{"formula": "rhombohedral germanium(II) telluride", "sg": "R3m", "case": "polar rhombohedral structure, in uniaxial strain normal to (11-20), lateral lattice held", "xc": "DFT-r2SCAN", "remark": "not checked against measurements; in r2SCAN an instability sets in before the peak", "ideal strength with lateral strains fixed at zero (first peak in true stress) [GPa]": 9.06, "engineering strain corresponding to the ideal tensile strength [%]": 24, "ratio of theoretical strength to longitudinal modulus": 0.098}
{"formula": "cubic boron monoarsenide", "sg": "F-43m", "case": "strained along the (110) plane normal, no lateral cell relaxation", "xc": "RPBE", "remark": "not checked against measurements", "ideal strength with lateral strains fixed at zero (first peak in true stress) [GPa]": 29.7, "engineering strain corresponding to the ideal tensile strength [%]": 24}
{"formula": "AlAs", "sg": "F-43m", "case": "in uniaxial strain normal to (111), lateral lattice held", "xc": "HSE06 on r2SCAN geometries", "remark": "not checked against measurements", "σ_ideal (uniaxial strain, est. at r2SCAN ε_peak) [GPa]": 14.7}
{"formula": "CdTe", "sg": "F-43m", "case": "in uniaxial strain normal to (111), lateral lattice held", "xc": "DFT-PBEsol", "remark": "not checked against measurements", "ideal strength with lateral strains fixed at zero (first peak in true stress) [GPa]": 6.43, "engineering strain corresponding to the ideal tensile strength [%]": 14.2}
{"formula": "cubic indium monoarsenide", "sg": "F-43m", "case": "strained along the (100) plane normal, no lateral cell relaxation", "xc": "RPBE", "remark": "not checked against measurements", "ideal strength with lateral strains fixed at zero (first peak in true stress) [GPa]": 11.5, "engineering strain corresponding to the ideal tensile strength [%]": 36}